cubic germanium monoselenide (GeSe) (Pm$\bar{3}$m, no. 221); DFT (r2SCAN); heat of formation 0.30 eV/atom [experimental value: GeSe (Pnma): formation enthalpy -50.3 kJ/mol (298.15 K, fluorine combustion calorimetry)]
orthorhombic Sn$_{3}$CuAgPd$_{7}$ (Imm2, no. 44); hybrid DFT (HSE06); heat of formation -0.55 eV/atom
RbRaF6 (P3); DFT (PBEsol); heat of formation -2.06 eV/atom
SnGeAs2 (I-42d); WC; heat of formation 0.13 eV/atom
cubic InTi$_{7}$N$_{2}$ (Fm$\bar{3}$m, no. 225); DFT (r2SCAN); heat of formation -0.92 eV/atom
MnCoPtAu6 (Cm); hybrid DFT (HSE06) (remark: doubtful: it includes the strain energy of another functional's geometry); heat of formation -0.19 eV/atom
monoclinic Mg$_{2}$Cd$_{4}$SeTe$_{5}$ (Cm, no. 8); DFT (PBEsol); heat of formation -0.56 eV/atom
Rb3Cs3Cd6AsP5 (P31m); DFT (r2SCAN); heat of formation -0.46 eV/atom